At the rev-vdW-DF2 level, CO_ads → C_ads + O_ads on Mo(110) (Cl precoverage = 8.9 nm⁻²) (1.12 nm² of surface per periodic cell) (remark: the barrier may be too high, as the path starts above the reactants' lowest state) shows a C-O distance in the transition state (breaking bond) of 1.77 Å, a magnitude of the transition state's imaginary frequency (rigid slab) of 490 cm-1, a net Bader charge on the adsorbate in the transition state of -1.79 e and a zero-point correction to the forward barrier of -0.03 eV.